Simulation summary

crystal, symmetry, system, method, remark, result
hydroxylated monoclinic ZrO₂(1̄11) surface (4.5 bridging OH/nm²), -, "surface O atom (bonded to H and Zr, and to Al of the adsorbate; 0.9 Å above the adsorbate-free surface's top heavy atom) beside intact adsorbed AlEt3, coverage 0.75 per nm²", r²SCAN on r²SCAN+rVV10 geometries, a bond of the surface opens, "ground-state Bader charge of O -1.41 e; Bader charge on core-ionised O, counting the hole's positive charge -0.95 e"
anatase cell of 16 TiO₂ units with 1 Bi and 1 Ta occupying Ti positions, -, "lowest arrangement found, stress-free, space group P1, the ideal anatase cell's axes a ≤ b", r²SCAN+rVV10, not checked against measurements, cell length a 3.783 Å; lattice parameter b 3.812 Å; cell parameter along the c axis 9.893 Å; cell volume per formula unit 35.67 Å3; max. cell-angle deviation from 90° 0.3 deg
amorphous Ga-Zn-O with Ga:Zn = 1:1, -, "O atom (bonded to 2 Ga and 2 Zn; 3.35 Å from the defect) at interstitial H (charge +1; as a hydroxyl; nearest metals Ga at 2.4 Å, Zn at 2.4 Å, Ga at 2.7 Å, Ga at 2.7 Å and Zn at 2.9 Å)", r2SCAN, "not checked against measurements; a learned potential made the glass; includes a lasting rearrangement of the glass; without the cell's charged background, about 0.2 eV higher per unit of positive charge; with the core hole its sign may differ", "initial-state oxygen 1s core-electron binding energy minus its mean value in the film without defects 0.69 eV; O 1s binding energy shift in the initial-state approximation, relative to the same atom without the defect -0.01 eV"
cubic Y₂O₃, "Ia3̄, cubic", "Ge_Y-Al_Y, charge +1, on the Y site with 6 O at 2.28 Å and the Y site with 6 O at 2.25 to 2.33 Å, atom: Al with 5 O at 1.84 to 2.05 Å, part of the defect", r2SCAN, -, ground-state Bader charge of Al 2.50 e
bare Cu2O(111), -, "surface Cu atom (bonded to O, and to O of the adsorbate; 0.5 Å below the adsorbate-free surface's top heavy atom; one of 2 alike) beside reacted 2,2,6,6-tetramethyl-3,5-heptanedione (enol) (split into C11H19O2 (on Cu) and H (on O)), coverage 0.81 per nm²", PBEsol ΔSCF on r²SCAN+rVV10 geometries, "its lab check passed, but had no case like this; another termination may be more stable; the surface is metastable, as it has a lower form; includes a rearrangement of the slab; other products may be lower; less sure for a transition metal in a compound", Cu 2p3/2 chemical shift referenced to the substrate's own Cu 2p3/2 line 0.19 eV
Mo(PF₃)₆ on N(CH₃)₂-precovered (1.2 nm⁻²) Si-terminated tetragonal MoSi₂(112), -, 1.65 nm² cell, optB88-vdW//rev-vdW-DF2, the same calculation in rev-vdW-DF2 missed its lab check on clean surfaces, adsorption energy E_ads (negative = bound) -0.89 eV; change in adsorption energy relative to the clean surface (positive = weaker binding) -0.15 eV
clean Si(001)-(2×1) surface, -, "band of the rock of SnH2 bonded to Ge (mixed with the torsion of SnH2 bonded to Ge; one mode per cell) at the reacting site after the step SnH4(g) → SnH3* + H* (at neighbouring atoms of two dimers in one row (bare Si and bare Ge)), 2.4 nm² cell", PBEsol, the product may have lower forms, harmonic vibrational frequency 365 cm⁻¹
ZnTe (F-43m) with 6.25% of the Zn atoms replaced by Na (1.1×10²¹ cm⁻³), -, "periodic array of neutral dopants, at the undoped r2SCAN+rVV10 lattice, no spin-orbit coupling", r2SCAN, not checked against measurements, "E_VBM − E_F (pristine host, rigid bands, equal hole concentration) 0.252 eV; g(E_F) of the undoped host in the rigid-band model at equal hole concentration 7e+21 per eV per cm³"
RuSi, "Pm3̄m, cubic", "Ta_Si defect, rich limits set by the pure elements or spontaneous vacancies, ignoring other compounds", optB86b-vdW on r²SCAN geometries, not checked against measurements; may not be converged with the cell's size, "Ta impurity formation energy in the Ru-rich limit, referenced to bulk Ta 0.26 eV; Ta impurity formation energy in the Si-rich limit, referenced to bulk Ta 0.86 eV"
"hydroxylated (101) surface of α-cristobalite SiO₂, 4.9 OH nm⁻², all single silanols", -, "reaction O-SbCl2* + Se(SiMe3)2 → O-SbCl(Se(SiMe3))* + SiMe3Cl (ligand swap with a co-reactant; following O-H* + SbCl3 → O-SbCl2* + HCl; the grafted Sb is bonded to one O of the surface), 1.63 nm² cell", ωB97M-V//r²SCAN+rVV10, not checked against measurements; a higher saddle may lie on the way, "surface reaction barrier from the adsorbed reactant, E_act 1.28 eV; energy of the transition state above the separated reactants 0.21 eV; reverse reaction barrier relative to the adsorbed product state 1.08 eV; overall kinetic barrier for reaction and desorption (largest cumulative climb between any state and a later one) 1.28 eV"
perovskite polymorph of LaLuO₃, -, "(110) film at 0% biaxial strain, space group P-1, pseudocubic axes a ≤ b", PBEsol on r²SCAN+rVV10 geometries, not checked against measurements, mean Z*_aa(O) -2.71 e; average O Born charge Z* parallel to b -2.53 e; mean Z*_cc(O) -2.71 e
ordered Hf₀.₅Zr₀.₅O₂, "Pc, monoclinic", "Va_Hf-Ta_Hf, polar orthorhombic phase, Hf and Zr in alternate (001) planes, charge -3, atom: Ta with 7 O at 1.97 to 2.19 Å, part of the defect", PBEsol ΔSCF on r²SCAN geometries, "such values missed their lab check, which had only other elements; the frozen core may make Ta's shifts 10 to 20% too large", Ta 4f core-level binding energy shift relative to substitutional Ta on the Hf site in charge state +1 -0.78 eV
GaP, -, "Li_Ga defect, net spin 1 μB at charge -1 and 0 μB at charge -2", r2SCAN, depends on the cell's size; such energies were too low in their lab check, "vertical emission energy for radiative capture of an electron by the defect in charge state -1 1.44 eV; vertical photoionization energy for electron emission from charge state -2 1.57 eV; E_em for hole capture at q = -2 (vertical, if radiative) 0.27 eV; vertical valence-band-to-defect transition energy, initial charge -1 0.40 eV"
elementary step SiH₂I₂* → SiH₂I* + I* on the I-precovered (5.2 per nm²) Si-terminated NbSi₂(101̄2) surface, -, 1.53 nm² cell, r²SCAN+rVV10//rev-vdW-DF2, "the same calculation in rev-vdW-DF2 missed its lab check on clean surfaces' barriers; a lower path, on which other bonds change too, may exist; it binds differently on the clean surface", "transition-state energy relative to that on the clean surface, both referenced to the gas phase 2.12 eV"
gaseous AuCl2, -, name: gold dichloride, binary-encounter-Bethe (BEB) theory on G0W0 levels//ωB97X-D3(BJ), not checked against measurements, total electron impact ionisation cross-section at 12 eV 0.205 Å²; total electron impact ionisation cross-section at 15 eV 1.78 Å²; total electron impact ionisation cross-section at 20 eV 4.86 Å²; total electron impact ionisation cross-section at 30 eV 8.87 Å²; total electron impact ionisation cross-section at 50 eV 12.0 Å²; total electron impact ionisation cross-section at 70 eV 12.7 Å²
tetragonal TiSrO₃, -, "Pd_Ti defect, charge -2, spin 1, about Ci symmetry, nucleus: Ti with 6 O at 1.80 to 2.02 Å, 3.9 Å from the atom with the most spin, mean of 4 alike", HSE06, "hardly checked against measurements for such a metal; much of the isotropic part may be the PAW potential's error; some of the distortion may be the host's own; the orbital term is left out, and may be large", ⁴⁷Ti Fermi contact term a_iso -3.64 MHz